YMgPt2 [P4/mmm] | r²SCAN | density 11.30 g/cm³ | energy above competing phases 62 meV/atom | cohesive energy 5.37 eV/atom | states at Fermi level 0.32 per eV per atom
ZnSiSb2 [I-42d] | r²SCAN | density 5.10 g/cm³ | energy above competing phases 45 meV/atom | cohesive energy 2.84 eV/atom
orthorhombic Lu2CrTh3O12 [Cmmm] | r²SCAN | density 8.67 g/cm³ | energy above competing phases 10 meV/atom | cohesive energy 7.13 eV/atom
Np3O8 [Pm] | r²SCAN | density 8.44 g/cm³ | energy above competing phases 58 meV/atom | cohesive energy 6.39 eV/atom